Pb3ZrTi2O9 (P4mm), +0.5% uniaxial strain along [001]; DFT (LDA); electron effective mass 0.78 electron masses
ordered Al0.5In0.5GaZnO4 (Pm); DFT (LDA); electron effective mass 0.22 electron masses
ordered Mg0.6Zn0.4O (R-3m), under 8 GPa; DFT-PBEsol; electron effective mass 0.32 electron masses
SiGe5N8 (Pm), -1.5% biaxial strain in the (001) plane; PBEsol+D3(BJ); electron effective mass 0.30 electron masses
BiCoTi (F-43m); DFT-PBEsol; electron effective mass 2.05 electron masses
BaO6Sc2Ti (R32); DFT-r2SCAN; electron effective mass 1.13 electron masses
H2Zn2SiO5 (Imm2); DFT-r2SCAN; electron effective mass 0.42 electron masses
AlFe3O6 (R3), uniaxially strained by +0.8% along [0001]; DFT-PBE (remark: doubtful); electron effective mass 4.18 electron masses
CdO3P (R3), uniaxially strained by +2.4% along [0001]; DFT-PBE (remark: doubtful); electron effective mass 1.61 electron masses
germanium carbide (P3m1); DFT-r2SCAN; electron effective mass 0.42 electron masses
Pb2SeTe2Zn (P3m1); revTPSS; electron effective mass 0.20 electron masses
calcium titanium oxide (Pm-3m), in the unit cell of PbTiO3; GLLB-SC; electron effective mass 0.78 electron masses
β-tridymite silicon dioxide (P63/mmc), under 4 GPa; DFT-r2SCAN; electron effective mass 0.61 electron masses; vs measured: SiO2 (amorphous): electron mass 0.5 m_e (film, tunnelling effective mass, thermally grown thin oxide, Fowler-Nordheim tunnelling)
Br2ClGe3I6Rb3 (Cm), (001) biaxial strain, ε = -1.5%; DFT-PBE; electron effective mass 0.09 electron masses
LaNaO6Sn2 (I-42m); mBJ; electron effective mass 0.39 electron masses
ordered K2Se0.25S0.75 (Pm-3m); DFT-PBE; electron effective mass 0.35 electron masses